DFT results

## KLiSb2Se4 [Cmcm]
r2SCAN+rVV10 results
volume: 26.1 Å^3/atom